DFT results

* tetragonal Cs2ClBr (P4/mmm, #123), biaxially strained by -1.5% in the (001) plane: GGA-PBEsol low-frequency dielectric constant 8.4
* NbMoS2Se2 (Pm): PBE+D3(BJ) enthalpy of formation -0.92 eV atom⁻¹